r2SCAN on HSE06 geometries predicts that Zr on Al's site next to interstitial N in wurtzite AlN [P63mc] (charge -1, spin 1/2, about C1 symmetry, nucleus: N with 2 Al at 1.78 to 1.89 Å and 1 Zr at 2.04 Å, part of the defect and with the most spin) (remark: this charge is never the stable one; in a test radical the isotropic part was over 25% off the all-electron value) has a ¹⁴N Fermi contact hyperfine constant of 37.0 MHz and a nitrogen-14 anisotropic hyperfine parameter (A∥ − a)/2 of 20.9 MHz.